Relaxed structures from a DFT study of O on As's site at the As core of the 30° Shockley partial in AlAs (F-43m)

They can include metastable forms and reference structures, such as a clean host or a free molecule. Learned potentials proposed many of the starting structures, and made any amorphous part.

The defect in the dipole's cell (Al288As287O, charge -3), relaxed in r2SCAN:
576
Lattice="21.4726 -19.6914 0.9582 20.3661 19.6914 -0.876 0 0 16.0645" pbc="T T T"
As 12.512 9.4 -0.382
Al 14.845 10.216 -0.255
Al 28.779 10.291 -0.291
As 17.206 6.129 -0.215
As 24.191 6.144 -0.174
Al 19.53 6.949 -0.175
Al 26.501 6.973 -0.223
As 19.518 9.409 -0.183
As 26.477 9.43 -0.219
Al 21.842 10.237 -0.171
As 14.878 12.685 -0.225
Al 24.253 3.685 -0.123
As 21.86 12.695 -0.126
Al 17.212 13.505 -0.144
Al 24.183 13.533 -0.147
As 24.23 15.984 -0.058
Al 15.16 0.381 0.016
As 17.276 15.966 -0.05
Al 19.613 16.802 -0.019
Al 13.003 -2.886 0.23
Al 26.903 -2.864 0.215
As 31.691 -3.597 0.369
Al 10.728 -6.148 0.521
Al 31.671 -6.087 0.471
As 8.414 -6.958 0.633
As 10.721 -3.71 0.57
Al 6.178 -2.817 0.772
Al 34.047 -2.818 0.832
As 41.258 -0.426 1.088
Al 4.161 0.375 1.076
Al 38.971 0.413 1.144
As 6.47 -0.415 1.163
As 34.21 -0.372 1.236
As 4.283 2.849 1.25
Al 6.674 3.55 1.377
As 6.685 6.055 1.423
Al 34.543 3.761 1.485
As 34.581 6.211 1.52
Al 9.01 6.903 1.545
Al 10.973 0.024 1.575
As 11.272 2.593 1.607
As 32.233 3.029 1.64
Al 11.345 10.251 1.601
Al 13.632 3.51 1.747
As 13.653 6.024 1.688
Al 29.952 7.028 1.666
As 29.94 9.47 1.69
Al 27.718 3.693 1.829
As 20.709 6.137 1.837
As 27.661 6.153 1.776
Al 15.985 6.891 1.776
Al 23.026 6.963 1.834
As 16.003 9.37 1.762
As 23.008 9.422 1.831
Al 18.333 10.206 1.822
Al 25.326 10.26 1.798
As 25.341 12.719 1.844
As 30.077 -0.426 1.917
As 18.451 2.858 1.868
As 25.416 2.862 1.89
Al 20.764 3.677 1.89
As 18.362 12.672 1.864
Al 20.69 13.504 1.888
As 16.324 -0.428 2.031
As 23.248 -0.423 2.025
Al 18.603 0.402 2.012
Al 25.552 0.404 1.997
As 20.742 15.963 1.978
Al 23.07 16.805 1.963
As 18.76 -16.814 2.221
Al 21.085 -15.993 2.189
Al 21.138 -6.151 2.241
As 21.078 -3.693 2.162
Al 16.431 -2.88 2.167
Al 23.392 -2.879 2.17
As 21.147 -13.529 2.257
Al 16.528 -12.684 2.314
Al 23.479 -12.72 2.272
As 23.495 -10.254 2.287
As 16.531 -10.231 2.332
Al 25.83 -9.453 2.338
Al 18.846 -9.419 2.284
As 18.823 -6.964 2.256
As 25.815 -6.985 2.295
Al 14.193 -6.152 2.325
As 14.147 -3.711 2.252
As 28.096 -3.693 2.265
Al 30.418 -2.83 2.305
Al 32.209 0.675 2.306
Al 28.141 -6.155 2.363
As 30.497 -10.296 2.462
Al 11.899 -9.439 2.454
As 11.9 -7.007 2.471
As 32.839 -6.953 2.51
Al 9.577 -2.682 2.544
O 9.563 -0.838 2.48
Al 35.183 -6.164 2.73
Al 7.29 -6.109 2.663
As 7.304 -3.652 2.758
As 35.239 -3.699 2.822
Al 37.596 -2.887 2.923
As 2.827 -0.428 2.978
Al 0.554 0.415 3.037
As 37.811 -0.43 3.132
Al 35.513 0.377 3.229
Al 8.117 0.017 3.377
As 7.906 2.604 3.368
As 35.66 2.862 3.454
Al 10.189 3.539 3.591
As 10.189 6.042 3.567
Al 33.429 7.021 3.55
As 12.513 9.396 3.628
Al 31.14 3.838 3.681
As 31.1 6.27 3.672
Al 12.504 6.907 3.67
Al 28.78 10.27 3.715
As 12.671 -0.457 3.805
As 14.908 2.812 3.787
As 28.884 2.867 3.826
Al 17.23 3.646 3.849
As 17.195 6.111 3.796
As 24.189 6.14 3.84
Al 19.52 6.935 3.836
Al 26.499 6.972 3.789
As 19.51 9.397 3.83
As 26.473 9.425 3.794
Al 14.843 10.219 3.756
Al 21.832 10.224 3.842
As 14.869 12.69 3.79
Al 14.977 0.343 3.937
As 21.94 2.857 3.908
Al 24.246 3.681 3.89
As 21.844 12.68 3.885
Al 17.204 13.506 3.873
Al 24.164 13.513 3.863
As 19.775 -0.42 4.031
As 26.685 -0.421 4.038
Al 22.073 0.4 4.021
Al 28.987 0.387 3.961
As 17.26 15.969 3.974
As 24.187 15.96 3.951
Al 19.597 16.804 3.999
As 22.232 -16.814 4.19
Al 17.601 -15.993 4.242
Al 24.583 -16.008 4.206
As 17.6 -3.693 4.188
As 24.574 -3.702 4.202
Al 19.9 -2.875 4.159
Al 26.894 -2.87 4.239
Al 12.958 -2.843 4.242
As 17.668 -13.527 4.308
As 24.639 -13.539 4.278
Al 19.988 -12.709 4.271
As 20.003 -10.246 4.291
Al 22.326 -9.433 4.289
As 15.353 -6.967 4.33
As 22.308 -6.972 4.259
Al 24.633 -6.163 4.286
Al 17.658 -6.145 4.265
Al 26.991 -12.763 4.358
As 27.006 -10.28 4.356
Al 15.372 -9.414 4.351
Al 29.336 -9.445 4.448
As 29.346 -6.96 4.394
As 10.699 -3.738 4.446
As 31.704 -3.591 4.381
As 13.062 -10.229 4.451
Al 10.719 -6.168 4.463
Al 31.675 -6.086 4.485
As 8.41 -6.982 4.639
Al 6.122 -2.854 4.805
Al 34.083 -2.85 4.836
Al 32.277 0.675 4.896
As 6.233 -0.423 4.999
Al 3.985 0.409 4.989
As 41.217 -0.422 5.115
Al 38.924 0.41 5.181
As 4.27 2.862 5.247
As 34.413 -0.439 5.272
Al 6.683 3.539 5.329
As 6.683 6.049 5.397
Al 34.564 3.766 5.486
As 34.589 6.215 5.54
Al 9.012 6.888 5.549
Al 11.345 10.246 5.613
As 11.431 2.786 5.659
As 32.274 3.007 5.661
As 13.701 6.119 5.707
Al 29.948 7.038 5.698
As 29.937 9.477 5.712
As 9.384 -0.511 5.76
Al 13.732 3.646 5.773
Al 27.709 3.697 5.819
As 27.658 6.157 5.79
Al 16.025 6.938 5.792
Al 23.018 6.95 5.848
As 16.021 9.404 5.775
As 22.995 9.406 5.846
Al 18.348 10.222 5.837
Al 25.311 10.234 5.814
Al 11.649 0.312 5.895
As 18.438 2.854 5.878
As 25.408 2.863 5.902
Al 20.755 3.668 5.903
As 20.701 6.128 5.851
As 18.368 12.683 5.877
As 25.308 12.684 5.856
Al 20.694 13.51 5.902
As 16.241 -0.42 5.975
As 23.226 -0.426 6.049
As 30.269 -0.361 5.96
Al 18.548 0.395 5.997
Al 25.521 0.404 6.026
As 20.74 15.968 5.992
Al 23.064 16.811 5.977
As 18.744 -16.816 6.237
Al 21.071 -15.991 6.202
As 14.124 -3.698 6.248
As 21.073 -3.694 6.183
Al 16.409 -2.867 6.177
Al 23.386 -2.881 6.189
As 21.143 -13.527 6.273
Al 16.532 -12.68 6.33
Al 23.475 -12.715 6.281
As 23.497 -10.249 6.3
Al 18.846 -9.418 6.303
Al 25.832 -9.445 6.346
As 18.821 -6.963 6.278
As 25.824 -6.975 6.308
Al 21.136 -6.151 6.26
Al 14.175 -6.142 6.333
As 28.121 -3.671 6.277
Al 30.449 -2.794 6.317
As 16.531 -10.227 6.353
Al 28.152 -6.141 6.376
Al 9.53 -2.858 6.429
As 30.499 -10.308 6.473
Al 11.891 -9.415 6.466
As 11.875 -6.975 6.463
As 32.837 -6.957 6.525
Al 7.253 -6.167 6.668
Al 35.18 -6.164 6.754
As 7.254 -3.736 6.756
As 35.226 -3.699 6.863
Al 37.581 -2.879 6.951
As 2.82 -0.418 6.99
Al 0.548 0.415 7.05
Al 7.516 0.312 7.072
As 37.764 -0.418 7.191
Al 35.466 0.44 7.315
As 7.821 2.778 7.389
As 35.658 2.902 7.483
Al 10.192 3.555 7.615
As 10.183 6.058 7.592
Al 33.424 7.026 7.567
As 12.515 9.411 7.647
Al 31.118 3.774 7.674
As 31.109 6.225 7.679
Al 12.505 6.926 7.692
Al 28.775 10.277 7.733
As 14.949 2.853 7.814
As 28.85 2.891 7.833
As 17.213 6.134 7.815
Al 26.497 6.964 7.807
As 19.517 9.408 7.848
As 26.472 9.419 7.811
Al 14.849 10.224 7.774
As 14.878 12.691 7.806
Al 29.022 0.44 7.914
As 21.937 2.855 7.924
Al 17.261 3.671 7.874
Al 24.247 3.679 7.907
As 24.185 6.137 7.857
Al 19.534 6.948 7.855
Al 21.838 10.231 7.859
As 21.846 12.688 7.902
Al 17.213 13.508 7.889
Al 24.165 13.52 7.877
As 12.811 -0.428 7.996
As 19.736 -0.417 8.03
As 26.721 -0.411 8.026
Al 15.094 0.39 7.987
Al 22.044 0.397 8.035
As 17.274 15.969 7.985
As 24.197 15.972 7.962
Al 19.61 16.805 8.019
As 22.227 -16.812 8.198
Al 24.574 -15.997 8.206
As 17.581 -3.686 8.199
As 24.582 -3.696 8.215
Al 12.947 -2.871 8.245
Al 19.885 -2.872 8.173
Al 26.904 -2.863 8.247
Al 17.607 -15.985 8.265
As 17.671 -13.521 8.326
As 24.636 -13.531 8.287
Al 26.99 -12.762 8.345
Al 19.99 -12.706 8.289
As 20.007 -10.244 8.308
Al 22.329 -9.431 8.304
As 15.334 -6.957 8.344
As 22.313 -6.969 8.274
Al 24.638 -6.158 8.299
Al 17.644 -6.141 8.28
As 27.006 -10.279 8.359
Al 15.362 -9.408 8.367
As 29.345 -6.961 8.407
As 10.671 -3.713 8.445
As 31.693 -3.598 8.401
As 13.046 -10.213 8.47
Al 29.337 -9.446 8.456
Al 10.713 -6.144 8.475
Al 31.673 -6.088 8.501
As 8.407 -6.979 8.651
Al 6.146 -2.865 8.798
Al 34.05 -2.818 8.866
As 6.213 -0.416 9.024
Al 3.963 0.421 9.018
As 41.257 -0.424 9.143
Al 38.969 0.411 9.189
As 34.217 -0.372 9.274
As 4.245 2.879 9.261
Al 6.625 3.646 9.353
As 6.665 6.124 9.421
Al 34.543 3.766 9.521
As 34.58 6.218 9.559
Al 9.011 6.917 9.567
Al 11.349 10.26 9.632
As 11.432 2.812 9.682
As 32.235 3.032 9.675
As 13.706 6.133 9.726
Al 29.953 7.035 9.699
As 29.937 9.479 9.723
Al 13.743 3.662 9.792
As 27.661 6.156 9.809
Al 16.032 6.949 9.811
As 16.026 9.414 9.795
Al 25.314 10.239 9.828
As 9.439 -0.533 9.88
As 30.08 -0.425 9.949
As 18.452 2.861 9.902
As 25.414 2.863 9.921
Al 20.765 3.675 9.923
Al 27.717 3.695 9.862
As 20.708 6.134 9.87
Al 23.023 6.955 9.866
As 22.999 9.412 9.863
Al 18.353 10.23 9.855
As 18.374 12.692 9.898
As 25.311 12.689 9.87
Al 20.701 13.517 9.922
As 16.27 -0.41 10.035
Al 11.628 0.357 10.009
Al 18.571 0.402 10.03
Al 25.546 0.404 10.026
As 20.755 15.975 10.015
Al 23.086 16.815 9.999
As 23.239 -0.423 10.05
Al 21.078 -15.99 10.217
As 21.074 -3.692 10.192
Al 16.403 -2.863 10.197
Al 23.389 -2.879 10.202
As 18.756 -16.815 10.252
As 21.148 -13.528 10.289
Al 16.529 -12.682 10.348
Al 23.478 -12.714 10.298
As 23.497 -10.251 10.316
Al 18.846 -9.419 10.318
As 18.82 -6.962 10.287
As 25.817 -6.982 10.321
Al 21.136 -6.15 10.273
As 14.106 -3.684 10.273
As 28.098 -3.692 10.296
Al 30.42 -2.83 10.336
Al 32.213 0.677 10.34
As 16.53 -10.228 10.364
Al 25.83 -9.449 10.355
Al 28.144 -6.154 10.391
Al 14.164 -6.132 10.354
As 30.5 -10.285 10.49
Al 11.881 -9.383 10.49
As 11.851 -6.931 10.502
As 32.843 -6.946 10.542
Al 9.544 -2.837 10.481
Al 7.254 -6.164 10.679
Al 35.188 -6.159 10.763
As 7.268 -3.733 10.761
As 35.244 -3.695 10.857
Al 37.602 -2.884 10.962
As 2.861 -0.414 11.05
Al 7.55 0.381 11.009
Al 0.573 0.413 11.096
As 37.823 -0.428 11.182
Al 35.521 0.377 11.269
As 7.805 2.836 11.373
As 35.665 2.862 11.486
Al 10.184 3.587 11.625
As 10.182 6.082 11.608
Al 33.422 7.044 11.582
Al 31.14 3.843 11.714
As 31.098 6.278 11.706
Al 12.509 6.935 11.711
As 12.517 9.419 11.665
As 14.95 2.86 11.834
As 17.216 6.137 11.833
Al 26.501 6.976 11.822
As 26.476 9.431 11.827
Al 14.851 10.234 11.793
Al 28.782 10.282 11.751
As 14.877 12.703 11.826
As 21.94 2.858 11.943
As 28.884 2.87 11.858
Al 17.267 3.675 11.894
Al 24.247 3.683 11.923
As 24.191 6.142 11.874
Al 19.537 6.952 11.872
As 19.523 9.413 11.865
Al 21.844 10.237 11.877
As 21.859 12.695 11.92
Al 17.214 13.515 11.91
Al 24.181 13.528 11.897
As 19.764 -0.417 12.049
Al 15.101 0.402 12.042
Al 22.066 0.4 12.046
Al 28.987 0.389 11.991
As 17.275 15.977 12.011
As 24.23 15.983 11.984
Al 19.616 16.809 12.04
As 12.812 -0.423 12.057
As 26.683 -0.42 12.066
As 22.224 -16.812 12.219
Al 24.564 -15.994 12.23
As 17.59 -3.689 12.207
As 24.576 -3.705 12.232
Al 19.894 -2.872 12.185
Al 17.606 -15.994 12.277
As 17.673 -13.528 12.34
As 24.635 -13.528 12.31
Al 19.994 -12.711 12.306
As 20.007 -10.248 12.322
Al 22.331 -9.435 12.323
As 22.311 -6.974 12.29
Al 24.637 -6.167 12.318
Al 17.649 -6.143 12.292
Al 12.945 -2.866 12.289
Al 26.895 -2.87 12.27
Al 26.976 -12.725 12.375
As 27.002 -10.253 12.382
Al 15.367 -9.408 12.378
As 15.34 -6.96 12.351
As 29.348 -6.952 12.425
As 31.706 -3.588 12.414
As 13.047 -10.197 12.482
Al 29.338 -9.434 12.477
Al 10.696 -6.088 12.535
Al 31.677 -6.082 12.517
As 10.642 -3.632 12.545
As 8.406 -6.967 12.67
Al 6.191 -2.871 12.814
Al 34.084 -2.849 12.869
Al 32.275 0.676 12.928
As 6.385 -0.421 13.028
Al 4.09 0.406 13.056
As 41.257 -0.419 13.181
Al 38.952 0.409 13.229
As 34.41 -0.438 13.305
As 4.256 2.874 13.272
Al 6.611 3.672 13.356
As 6.663 6.141 13.436
Al 34.565 3.768 13.513
As 34.59 6.217 13.561
Al 9.009 6.924 13.588
As 11.408 2.813 13.692
As 32.275 3.009 13.692
As 13.7 6.126 13.744
Al 29.948 7.047 13.732
Al 11.348 10.257 13.652
Al 13.728 3.653 13.807
As 27.659 6.163 13.823
Al 16.027 6.944 13.826
As 16.025 9.411 13.81
As 29.935 9.49 13.75
Al 25.32 10.249 13.848
As 18.452 2.86 13.923
As 25.41 2.865 13.935
Al 20.766 3.676 13.942
Al 27.71 3.701 13.852
As 20.709 6.136 13.888
Al 23.025 6.959 13.883
As 23.004 9.417 13.881
Al 18.354 10.229 13.871
As 18.38 12.691 13.912
As 25.325 12.702 13.893
Al 20.709 13.52 13.938
As 30.267 -0.36 13.991
Al 18.594 0.402 14.047
As 20.772 15.979 14.028
Al 23.107 16.822 14.018
As 16.301 -0.42 14.057
As 23.226 -0.426 14.074
Al 11.674 0.369 14.077
Al 25.521 0.405 14.054
Al 21.083 -15.996 14.244
As 21.073 -3.694 14.208
Al 16.423 -2.873 14.21
Al 23.387 -2.881 14.218
As 18.754 -16.816 14.273
As 21.15 -13.531 14.31
Al 23.482 -12.718 14.325
As 23.5 -10.252 14.337
Al 18.848 -9.419 14.331
As 18.822 -6.964 14.3
As 25.825 -6.977 14.345
Al 21.137 -6.151 14.288
As 14.136 -3.712 14.277
As 28.121 -3.671 14.309
Al 30.448 -2.793 14.349
Al 16.535 -12.68 14.359
As 16.533 -10.227 14.376
Al 25.835 -9.449 14.389
Al 14.179 -6.152 14.368
Al 28.153 -6.14 14.41
As 30.499 -10.281 14.509
Al 11.883 -9.385 14.507
As 11.859 -6.933 14.522
As 32.84 -6.948 14.561
Al 7.271 -6.143 14.704
Al 9.595 -2.829 14.675
Al 35.182 -6.16 14.79
As 7.296 -3.705 14.803
As 35.229 -3.696 14.896
Al 37.584 -2.878 14.984
As 2.95 -0.412 15.078
Al 0.638 0.407 15.107
Al 7.476 0.378 15.136
As 9.72 -0.454 15.243
As 37.762 -0.417 15.22
Al 35.465 0.442 15.344
As 7.767 2.841 15.364
As 35.66 2.903 15.511
Al 10.142 3.565 15.647
As 10.169 6.065 15.621
Al 33.426 7.015 15.588
Al 31.117 3.773 15.704
As 31.109 6.223 15.709
Al 12.494 6.912 15.732
As 14.936 2.833 15.846
Al 29.02 0.439 15.945
As 28.85 2.891 15.865
Al 17.25 3.668 15.912
As 21.945 2.858 15.96
As 12.901 -0.454 16.092
As 19.767 -0.418 16.076
As 26.719 -0.411 16.057
Al 22.066 0.399 16.071
As 22.247 -16.817 16.24
As 17.597 -3.695 16.226
As 24.581 -3.697 16.247
Al 19.898 -2.874 16.204
Al 17.611 -15.985 16.297
Al 24.595 -16.014 16.265
As 24.645 -13.545 16.333
Al 19.992 -12.706 16.322
As 20.007 -10.244 16.338
Al 22.33 -9.432 16.339
As 22.312 -6.97 16.305
Al 24.638 -6.159 16.334
Al 17.654 -6.148 16.308
As 17.672 -13.521 16.357
Al 26.994 -12.768 16.424
As 27.007 -10.283 16.413
Al 15.369 -9.418 16.395
As 15.347 -6.97 16.37
As 29.342 -6.958 16.444
As 13.054 -10.227 16.485
Al 29.335 -9.442 16.499
